Simulation summary

Q: What does r2SCAN+rVV10 give for MoOCl4 adsorbed on O-precovered Mo(110) (θ = 0.5 ML, threefold hollows, 2×1 structure) (1.12 nm² cell) (remark: a lower, reacted state exists; a structure isn't fully relaxed; includes a rearrangement of the surface)?
A: The smallest adsorbate–substrate Mo–Mo separation is 2.77 angstrom, the shortest distance from the molecule's O to the surface's Mo is 2.07 angstrom, the shortest distance from the molecule's Cl to the surface's Mo is 2.47 angstrom, the maximum Mo-Cl bond elongation upon adsorption is 17 % and the adsorbate net charge from Bader analysis is -1.44 e.